DFT results

We ran DFT-PBEsol on ordered Ga0.5Al0.5N (P3m1, trigonal) and found that its lattice parameter along the a axis is 3.146 Å, its lattice parameter c is 5.096 Å, its mass per unit volume is 4.741 g/cm^3, its mean nearest-neighbour (NN) spacing is 1.909 Å and its average distance between Ga and its 4 nearest neighbours is 1.940 Å. We ran DFT-PBE on Mg3 S4 Se2 Sn3 (P2/m, monoclinic) (1/1 superlattice) and found that its enthalpy of formation is -0.78 eV/atom. We ran PBE+D3(BJ) on a sheet of InSe (two layers, turned 180°, Se over a hollow) and found that its calculated bandgap is 1.03 eV. When a free-standing 2D crystal of ordered In0.5Ga0.5Se (bilayer, 180° twist, Se above a hollow site) is calculated with PBE+D3(BJ), the interlayer binding energy E_b of the two sheets is 0.297 J m-2. When ZnCdC2O6 (R32) (2 + 2 superlattice) is calculated with PBE+D3(BJ), the average electron effective mass is 0.71 mₑ. When ScInGa2O6 (P-6m2) (2 + 2 superlattice) is calculated with DFT-r2SCAN, the hole effective mass (harmonic mean over directions) is 2.829 mₑ. When CoAg (P-6m2) is calculated with PET-OMat-S (machine-learned potential), the enthalpy of formation is 0.44 eV/atom. We ran DFT-PBE on wurtzite AlAs (P63mc) and found that its calculated bandgap is 1.68 eV. As measured, AlAs (F-43m) has a band gap of 2.2 eV (298 K). We ran DFT-r2SCAN on ordered NiS0.5Se0.5 (P-6m2, hexagonal) and found that its density of states N(E) averaged over approximately E_F ± 0.4 eV is 0.689 states/eV per atom. We ran DFT-PBEsol on ordered Na0.5Li0.5AsSe2 (Cm, monoclinic) (2/2 superlattice) and found that its enthalpy of formation is -0.52 eV/atom. When a free-standing 2D crystal of Se1 Te1 W1 (parallel-stacked bilayer, Se on top of Te) is calculated with DFT (LDA), the interlayer binding energy E_b of the two sheets is 0.085 J m-2. We ran r2SCAN+rVV10 on N3 Nb1 Ta2 (P-62m, hexagonal) and found that its density of states N(E) averaged over approximately E_F ± 0.4 eV is 0.056 states/eV per atom. When a free-standing 2D crystal of Te2 Zr1 (bilayer, 180° twist, Te above subsurface Te) is calculated with DFT-r2SCAN, the density of states N(E) averaged over approximately E_F ± 0.2 eV is 0.281 states/eV per atom. When ordered InP0.5Sb0.5 (P-4m2, tetragonal) is calculated with DFT-PBEsol, the Debye temperature Θ_D from the average sound velocity is 229.4 K. We ran DFT-PBE on In1 O2 Se2 Tl1 Y2 (Pmm2, orthorhombic) (1/1 superlattice) and found that its mass per unit volume is 4.895 g/cm^3, its mean nearest-neighbour (NN) spacing is 2.491 Å, its lattice parameter along the a axis is 3.815 Å, its b-axis length is 4.630 Å, its lattice parameter c is 13.19 Å and its average distance between Tl and its 4 nearest neighbours is 2.995 Å. We ran optB88-vdW on Co2 Ge2 Ni1 Pt1 Si2 (Pmm2, orthorhombic) (1/1 superlattice) (remark: doubtful) and found that its density of states N(E) averaged over approximately E_F ± 0.4 eV is 0.484 states/eV per atom and its spin polarization near the Fermi level is -20.21 %. When Mo1 Ta1 Zr1 (Cmmm, orthorhombic) (1/1 superlattice) is calculated with DFT-PBE, the density of states N(E) averaged over approximately E_F ± 0.4 eV is 1.143 states/eV per atom. When Bi1 In2 S4 Sb1 (C2/m, monoclinic) is calculated with PET-OMat-S (machine-learned potential), the volume per atom is 26.2 Å3/atom. When CaAl2Si2-type BaCd2As2 (P-3m1, trigonal) is calculated with DFT-PBEsol (remark: doubtful: it includes the strain energy of another functional's geometry), the enthalpy of formation is -0.62 eV/atom. We ran PET-MAD-S 1.6 (machine-learned potential) on H4 Hf1 Sn1 (R-3m, rhombohedral) and found that its enthalpy of formation is 0.06 eV/atom. When ordered Hg0.5Zn0.5Se0.5Te0.5 (Pmm2, orthorhombic) is calculated with DFT-PBEsol, the mass per unit volume is 6.956 g/cm^3, the mean nearest-neighbour (NN) spacing is 2.567 Å, the lattice parameter along the a axis is 4.269 Å, the b-axis length is 4.321 Å, the lattice parameter c is 6.116 Å and the average distance between Hg and its 4 nearest neighbours is 2.727 Å. We ran PBE+D3(BJ) on a sheet of AuInSe2 (two layers, turned 180°, Au over Au) and found that its lattice parameter along the a axis is 4.320 Å, its mean nearest-neighbour (NN) spacing is 2.580 Å, its vertical height h between the lowest and highest atoms is 10.87 Å and its distance between the centres of the two layers is 7.173 Å. We ran SevenNet-0 (machine-learned potential) on ordered In0.5Ga0.5AlO3 (Cm, monoclinic) (1/1 superlattice) and found that its Debye temperature Θ_D from the average sound velocity is 536.0 K. We ran DFT-r2SCAN on Ge1 Si1 Ti1 V1 (Pmmn, orthorhombic) (1/1 superlattice) and found that its density of states N(E) averaged over approximately E_F ± 0.4 eV is 0.558 states/eV per atom. When Al1 C4 Cr1 Ta2 Ti4 (P-6m2, hexagonal) (1/1 superlattice) is calculated with DFT-r2SCAN (remark: doubtful: it includes the strain energy of another functional's geometry), the enthalpy of formation is -0.71 eV/atom. We ran DFT-PBEsol on Ag1 Cl2 Na1 (Pmmn, orthorhombic) (2/2 superlattice) and found that its average distance between Ag and its 6 nearest neighbours is 2.736 Å. When IrNiPtCu3 (P3m1) (2 + 2 superlattice) is calculated with DFT-PBE (remark: doubtful), the density of states N(E) averaged over approximately E_F ± 0.4 eV is 0.916 states/eV per atom and the largest single-site spin moment (m_max) is 0.635 μB. We ran DFT-PBE on ordered Ba0.5Sr0.5ZnNF (P4mm, tetragonal) (1/1 superlattice) and found that its average electron effective mass is 0.29 mₑ. When Ba1 O6 Sn1 Sr1 Zr1 (P4/mmm, tetragonal) (2/2 superlattice) is calculated with MACE-MPA-0+D3(BJ) (machine-learned potential), the enthalpy of formation is -2.96 eV/atom. We ran PET-OMat-S (machine-learned potential) on half-Heusler TiNiSn (F-43m, cubic) and found that its enthalpy of formation is -0.54 eV/atom. We ran DFT-HSE06 on a free-standing 2D crystal of In1 Te1 and found that its E_vac − E_VBM is 5.83 eV. When ordered ZnS0.5Se0.5 (Pmc2_1, orthorhombic) is calculated with PET-MAD-S 1.6 (machine-learned potential), the volume per atom is 21.2 Å3/atom.